Simulation summary

With r²SCAN, we obtain for the scandium tungsten antimonide Sc6WSb2 [P-62m, #189] a spectral width of the hyperbolic regime of 0.00 eV and an average imaginary part of the interband relative permittivity (800–2500 nm) of 27. Calculations on ZrPd6In5 intermetallic [Immm, #71] with r²SCAN yield a spectral width of the hyperbolic regime of 0.00 eV and an average imaginary part of the interband relative permittivity (800–2500 nm) of 47. Calculations on PdAg3Zn4 intermetallic [Pmna, #53] with r²SCAN yield a spectral width of the hyperbolic regime of 0.00 eV and an average imaginary part of the interband relative permittivity (800–2500 nm) of 43. Calculations on the calcium iridium oxide CaIrO3 [P6322, #182] with r²SCAN yield a spectral width of the hyperbolic regime of 1.44 eV and an average imaginary part of the interband relative permittivity (800–2500 nm) of 0.23. Calculations on YAu6Ga intermetallic [C2/m, #12] with r²SCAN yield a spectral width of the hyperbolic regime of 0.00 eV and an average imaginary part of the interband relative permittivity (800–2500 nm) of 51. Calculations on Ca2AgSn2 intermetallic [P4/mbm, #127] with r²SCAN yield a spectral width of the hyperbolic regime of 0.13 eV and an average imaginary part of the interband relative permittivity (800–2500 nm) of 24. With r²SCAN, we obtain for Zr3RhO [Cmcm] a spectral width of the hyperbolic regime of 0.00 eV and an average imaginary part of the interband relative permittivity (800–2500 nm) of 36. With r²SCAN, we obtain for LaRh2Ga5 intermetallic [Immm, #71] a spectral width of the hyperbolic regime of 0.00 eV and an average imaginary part of the interband relative permittivity (800–2500 nm) of 32. With r²SCAN, we obtain for Sr2RhCu2 intermetallic [Immm, #71] a spectral width of the hyperbolic regime of 0.00 eV and an average imaginary part of the interband relative permittivity (800–2500 nm) of 22. Calculations on Mg3Ir2PtIn3 [P-62m] with r²SCAN yield a spectral width of the hyperbolic regime of 0.00 eV and an average imaginary part of the interband relative permittivity (800–2500 nm) of 43. With r²SCAN, we obtain for NiCuIn3 intermetallic [Imma, #74] a spectral width of the hyperbolic regime of 0.00 eV and an average imaginary part of the interband relative permittivity (800–2500 nm) of 41. With r²SCAN, we obtain for Fe8Si [I4/mmm] a spectral width of the hyperbolic regime of 0.00 eV and an average imaginary part of the interband relative permittivity (800–2500 nm) of 39. Calculations on LaMg3Ga2 intermetallic [C2/m, #12] with r²SCAN yield a spectral width of the hyperbolic regime of 0.00 eV and an average imaginary part of the interband relative permittivity (800–2500 nm) of 38. Calculations on LaMg7Al5 intermetallic [Imm2, #44] with r²SCAN yield a spectral width of the hyperbolic regime of 0.00 eV and an average imaginary part of the interband relative permittivity (800–2500 nm) of 69. With r²SCAN, we obtain for NiRhPt intermetallic [I4mm, #107] a spectral width of the hyperbolic regime of 0.00 eV and an average imaginary part of the interband relative permittivity (800–2500 nm) of 66. With r²SCAN, we obtain for La2Rh3GeSi4 [P-4m2, #115] a spectral width of the hyperbolic regime of 0.00 eV and an average imaginary part of the interband relative permittivity (800–2500 nm) of 35. Calculations on Ni2Cu3Zn2 intermetallic [P-1, #2] with r²SCAN yield a spectral width of the hyperbolic regime of 0.00 eV and an average imaginary part of the interband relative permittivity (800–2500 nm) of 23. With r²SCAN, we obtain for KCdIn6 intermetallic [P4/mmm, #123] a spectral width of the hyperbolic regime of 0.00 eV and an average imaginary part of the interband relative permittivity (800–2500 nm) of 53. With r²SCAN, we obtain for Sc3Mg2Rh [Cmmm] a spectral width of the hyperbolic regime of 0.00 eV and an average imaginary part of the interband relative permittivity (800–2500 nm) of 37. Calculations on BaCuZn4 intermetallic [C2/m, #12] with r²SCAN yield a spectral width of the hyperbolic regime of 0.00 eV and an average imaginary part of the interband relative permittivity (800–2500 nm) of 41. With r²SCAN, we obtain for Sc2MgGa2 intermetallic [P4/mbm, #127] a spectral width of the hyperbolic regime of 0.00 eV and an average imaginary part of the interband relative permittivity (800–2500 nm) of 34. With r²SCAN, we obtain for Li3Hg2Tl intermetallic [P4/mmm, #123] a spectral width of the hyperbolic regime of 0.00 eV and an average imaginary part of the interband relative permittivity (800–2500 nm) of 31. With r²SCAN, we obtain for InGa3Al [C2/m] a spectral width of the hyperbolic regime of 0.00 eV and an average imaginary part of the interband relative permittivity (800–2500 nm) of 103. Calculations on Ca2RhPt2 [Immm] with r²SCAN yield a spectral width of the hyperbolic regime of 0.00 eV and an average imaginary part of the interband relative permittivity (800–2500 nm) of 26.